Computed values

formula  space group  functional  result
RbAg₂IrCl₈  P1̄  r2SCAN+rVV10  average volume of rubidium atoms by Bader partitioning 27.6 Å^3; average volume of silver atoms by Bader partitioning 18.4 Å^3; average volume of iridium atoms by Bader partitioning 13.9 Å^3; average volume of chlorine atoms by Bader partitioning 27.2 Å^3
YZnGa  Immm  r2SCAN  average volume of yttrium atoms by Bader partitioning 16.4 Å^3; average volume of zinc atoms by Bader partitioning 20.2 Å^3; average volume of gallium atoms by Bader partitioning 23.6 Å^3
Sr₂Pd₂Al  Fdd2  r2SCAN  average volume of strontium atoms by Bader partitioning 20.6 Å^3; average volume of palladium atoms by Bader partitioning 31.6 Å^3; average volume of aluminum atoms by Bader partitioning 18.8 Å^3
Ti2As  Pnma  r2SCAN  average volume of titanium atoms by Bader partitioning 12.3 Å^3; average volume of arsenic atoms by Bader partitioning 23.2 Å^3
C₆H₁₃NO₄  P2/c  r2SCAN+rVV10  average volume of carbon atoms by Bader partitioning 7.9 Å^3; average volume of hydrogen atoms by Bader partitioning 5.7 Å^3; average volume of oxygen atoms by Bader partitioning 17.0 Å^3; average volume of nitrogen atoms by Bader partitioning 10.2 Å^3
Zr₂PdAu₃Al₂  P3m1  r2SCAN  average volume of zirconium atoms by Bader partitioning 14.3 Å^3; average volume of palladium atoms by Bader partitioning 22.1 Å^3; average volume of gold atoms by Bader partitioning 25.4 Å^3; average volume of aluminum atoms by Bader partitioning 9.0 Å^3
Ca₂AgAtO₆  R3  r2SCAN  average volume of silver atoms by Bader partitioning 17.0 Å^3; average volume of calcium atoms by Bader partitioning 12.4 Å^3; average volume of astatine atoms by Bader partitioning 12.2 Å^3; average volume of oxygen atoms by Bader partitioning 14.9 Å^3
KTl2UBr6  R3  r2SCAN+U  average volume of potassium atoms by Bader partitioning 22.2 Å^3; average volume of thallium atoms by Bader partitioning 34.8 Å^3; average volume of uranium atoms by Bader partitioning 23.1 Å^3; average volume of bromine atoms by Bader partitioning 43.7 Å^3
RbLiTcBr₆  P3̄1c  r2SCAN+rVV10  average volume of rubidium atoms by Bader partitioning 29.2 Å^3; average volume of lithium atoms by Bader partitioning 3.7 Å^3; average volume of technetium atoms by Bader partitioning 13.9 Å^3; average volume of bromine atoms by Bader partitioning 37.8 Å^3
Nd₂Hf₂O₅S₂  I4/mmm  r2SCAN  average volume of neodymium atoms by Bader partitioning 16.7 Å^3; average volume of hafnium atoms by Bader partitioning 10.9 Å^3; average volume of oxygen atoms by Bader partitioning 16.1 Å^3; average volume of sulfur atoms by Bader partitioning 25.2 Å^3
BiMn₂PtO₈  Cmmm  r2SCAN+U  average volume of bismuth atoms by Bader partitioning 12.7 Å^3; average volume of manganese atoms by Bader partitioning 7.4 Å^3; average volume of platinum atoms by Bader partitioning 12.1 Å^3; average volume of oxygen atoms by Bader partitioning 11.6 Å^3
RbKFeCl₄  P2₁  r2SCAN+U+rVV10  average volume of rubidium atoms by Bader partitioning 28.3 Å^3; average volume of potassium atoms by Bader partitioning 20.9 Å^3; average volume of iron atoms by Bader partitioning 13.2 Å^3; average volume of chlorine atoms by Bader partitioning 35.3 Å^3
wurtz-stannite Cu₂MgSiS₄  -  r2SCAN  average volume of copper atoms by Bader partitioning 13.9 Å^3; average volume of magnesium atoms by Bader partitioning 6.4 Å^3; average volume of silicon atoms by Bader partitioning 6.0 Å^3; average volume of sulfur atoms by Bader partitioning 27.2 Å^3
La₂As₄O₉  P1̄  r2SCAN  average volume of lanthanum atoms by Bader partitioning 18.1 Å^3; average volume of arsenic atoms by Bader partitioning 19.5 Å^3; average volume of oxygen atoms by Bader partitioning 14.8 Å^3
CuMgCr4Se8  F-43m  r2SCAN  average volume of copper atoms by Bader partitioning 15.7 Å^3; average volume of magnesium atoms by Bader partitioning 6.6 Å^3; average volume of chromium atoms by Bader partitioning 10.7 Å^3; average volume of selenium atoms by Bader partitioning 28.6 Å^3
TlSeS  C2  r2SCAN+rVV10  average volume of thallium atoms by Bader partitioning 29.2 Å^3; average volume of selenium atoms by Bader partitioning 29.1 Å^3; average volume of sulfur atoms by Bader partitioning 22.2 Å^3
Sc₃RhAl₃Sn₂  P6̄2m  r2SCAN  average volume of scandium atoms by Bader partitioning 12.2 Å^3; average volume of rhodium atoms by Bader partitioning 33.9 Å^3; average volume of aluminum atoms by Bader partitioning 11.2 Å^3; average volume of tin atoms by Bader partitioning 35.4 Å^3
BiCu₂F₈  I222  r2SCAN+U  average volume of bismuth atoms by Bader partitioning 13.6 Å^3; average volume of copper atoms by Bader partitioning 9.7 Å^3; average volume of fluorine atoms by Bader partitioning 13.7 Å^3
Sr₃BiO₆  P2₁/c  r2SCAN  average volume of strontium atoms by Bader partitioning 17.1 Å^3; average volume of bismuth atoms by Bader partitioning 12.4 Å^3; average volume of oxygen atoms by Bader partitioning 16.2 Å^3
LaMg₈Ir₄  I4/mmm  r2SCAN  average volume of lanthanum atoms by Bader partitioning 23.7 Å^3; average volume of magnesium atoms by Bader partitioning 7.4 Å^3; average volume of iridium atoms by Bader partitioning 39.5 Å^3
LiCr₅S₈  Cm  r2SCAN  average volume of lithium atoms by Bader partitioning 4.0 Å^3; average volume of chromium atoms by Bader partitioning 9.6 Å^3; average volume of sulfur atoms by Bader partitioning 24.8 Å^3
Rb2Hg2PdBr8  C2/m  r2SCAN+rVV10  average volume of rubidium atoms by Bader partitioning 27.4 Å^3; average volume of mercury atoms by Bader partitioning 24.1 Å^3; average volume of palladium atoms by Bader partitioning 19.8 Å^3; average volume of bromine atoms by Bader partitioning 35.2 Å^3
La₁₂ZrCo₇  R3̄  r2SCAN  average volume of lanthanum atoms by Bader partitioning 31.9 Å^3; average volume of zirconium atoms by Bader partitioning 15.5 Å^3; average volume of cobalt atoms by Bader partitioning 22.9 Å^3
C₁₃H₁₈N₂O₇  P1  r2SCAN+rVV10  average volume of carbon atoms by Bader partitioning 7.2 Å^3; average volume of hydrogen atoms by Bader partitioning 5.7 Å^3; average volume of oxygen atoms by Bader partitioning 15.7 Å^3; average volume of nitrogen atoms by Bader partitioning 12.2 Å^3
ZnMoTeO₆  P2₁2₁2  r2SCAN+rVV10  average volume of zinc atoms by Bader partitioning 9.1 Å^3; average volume of molybdenum atoms by Bader partitioning 10.1 Å^3; average volume of tellurium atoms by Bader partitioning 15.3 Å^3; average volume of oxygen atoms by Bader partitioning 13.6 Å^3
LaFeRu  Imma  r2SCAN  average volume of lanthanum atoms by Bader partitioning 20.0 Å^3; average volume of iron atoms by Bader partitioning 14.9 Å^3; average volume of ruthenium atoms by Bader partitioning 20.5 Å^3
MnPtTiO₆  P3̄1c  r2SCAN+U  average volume of manganese atoms by Bader partitioning 6.9 Å^3; average volume of platinum atoms by Bader partitioning 12.1 Å^3; average volume of titanium atoms by Bader partitioning 6.6 Å^3; average volume of oxygen atoms by Bader partitioning 10.6 Å^3
PdCuAs  I4mm  r2SCAN  average volume of palladium atoms by Bader partitioning 15.9 Å^3; average volume of copper atoms by Bader partitioning 11.5 Å^3; average volume of arsenic atoms by Bader partitioning 16.5 Å^3
NaAgGaCl₅  C2/c  r2SCAN+rVV10  average volume of sodium atoms by Bader partitioning 9.3 Å^3; average volume of silver atoms by Bader partitioning 23.7 Å^3; average volume of gallium atoms by Bader partitioning 11.0 Å^3; average volume of chlorine atoms by Bader partitioning 32.6 Å^3
BiInSn₂Te₄  I4̄m2  r2SCAN+rVV10  average volume of bismuth atoms by Bader partitioning 28.8 Å^3; average volume of indium atoms by Bader partitioning 24.7 Å^3; average volume of tin atoms by Bader partitioning 26.0 Å^3; average volume of tellurium atoms by Bader partitioning 37.2 Å^3
Rb₂ZnGeS₄  Fddd  r2SCAN+rVV10  average volume of rubidium atoms by Bader partitioning 28.7 Å^3; average volume of zinc atoms by Bader partitioning 13.5 Å^3; average volume of germanium atoms by Bader partitioning 12.5 Å^3; average volume of sulfur atoms by Bader partitioning 34.1 Å^3
K₂UCl₆  P1̄  r2SCAN+U  average volume of potassium atoms by Bader partitioning 22.2 Å^3; average volume of uranium atoms by Bader partitioning 19.1 Å^3; average volume of chlorine atoms by Bader partitioning 36.2 Å^3